Compound, Symmetry, System, Functional, Remark, Result
SnSiO4, C2221, "P substituting for O (site 1 of 2), 1 in 16", r²SCAN, -, total magnetic moment per cell 1 μB; max. atomic spin moment m_s 0.381 μB
WSSe, #187, "neutral tungsten on the sulfur site, periodic cell with 24 atoms", LDA, "doubtful: the moment doesn't fit the electron count, so bands are partly filled on this k-mesh", total magnetic moment per cell 1.629 μB; max. atomic spin moment m_s 0.847 μB
Cs2PdI6, #225, "neutral cesium vacancy, periodic cell with 36 atoms", PBEsol, "doubtful: the moment doesn't fit the electron count, so bands are partly filled on this k-mesh", total magnetic moment per cell 0.862 μB; max. atomic spin moment m_s 0.028 μB
Föppl-structure LiO, -, "substitutional nitrogen on the oxygen site, on 1 of 16 sublattice sites", PBE, -, total magnetic moment per cell 1.001 μB; max. atomic spin moment m_s 0.427 μB
zinc blende BP, #216, "substitutional beryllium on the boron site, on 1 of 27 sublattice sites", PBE, "doubtful: the moment doesn't fit the electron count, so bands are partly filled on this k-mesh", total magnetic moment per cell 0.653 μB; max. atomic spin moment m_s 0.023 μB
CrSiTe3, R-3, "neutral Cr interstitial, 30-atom cell", LDA, "doubtful: the moment doesn't fit the electron count, so bands are partly filled on this k-mesh", total magnetic moment per cell 23.11 μB; max. atomic spin moment m_s 3.381 μB
SiO2, #46, "substitutional nitrogen on the oxygen site (site 3 of 3), 4.17% N doping", PBE, -, total magnetic moment per cell 1 μB; max. atomic spin moment m_s 0.532 μB
Heusler TiFe2Sn, Fm-3m, "Nb substituting for Ti, 25% Nb", PBEsol, doubtful, total magnetic moment per cell 0.972 μB
AgCd2CCl, Pm, "neutral Cl interstitial, 30-atom cell", LDA, "doubtful: the moment doesn't fit the electron count, so bands are partly filled on this k-mesh", total magnetic moment per cell 0.695 μB; max. atomic spin moment m_s 0.102 μB
CaMn2O4, #15, "neutral manganese vacancy (site 1 of 2), periodic cell with 28 atoms", PBE, -, total magnetic moment per cell 4.998 μB; max. atomic spin moment m_s 3.503 μB
Na6S2O8FCl, Fm-3m, "Ca substituting for Na, 1 in 12", PBEsol, doubtful, total magnetic moment per cell 0.220 μB; max. atomic spin moment m_s 0.003 μB
ordered LiTa0.5Nb0.5O3, #148, "substitutional hafnium on the niobium site, on 1 of 4 sublattice sites", PBEsol, "doubtful: the moment doesn't fit the electron count, so bands are partly filled on this k-mesh", total magnetic moment per cell 0.528 μB; max. atomic spin moment m_s 0.018 μB
Na2LiN3O6, Cm, "neutral N vacancy (2-fold site), 24-atom cell", PBEsol, -, total magnetic moment per cell 1 μB; max. atomic spin moment m_s 0.415 μB
HfTiS4, P3m1, "In substituting for Ti, 1 in 4", LDA, doubtful, total magnetic moment per cell 0.000 μB; max. atomic spin moment m_s 0.000 μB
Mg4Zn3O7, #12, "substitutional nitrogen on the oxygen site (site 4 of 4), on 1 of 21 sublattice sites", r²SCAN, -, total magnetic moment per cell 1 μB; max. atomic spin moment m_s 0.388 μB
In2Al3Sb2As3, Cm, "Si substituting for Sb (next to 1 Al and 3 In), 1 in 6", LDA, "doubtful: the moment doesn't fit the electron count, so bands are partly filled on this k-mesh", total magnetic moment per cell 0.555 μB; max. atomic spin moment m_s 0.131 μB